According to DFT (r2SCAN), Ca6Sc15Th2HfO32 (space group Pm) has a calculated band gap of 0.0 eV.